Calculations on C on O's site next to Si on Al's site in α-Al2O3 (space group R-3c) (charge -1, C1 symmetry) with DFT-r2SCAN yield a bond length r(C–Si) in the defect centre of 1.721 Å and a net integrated spin magnetization of 0 μ_B.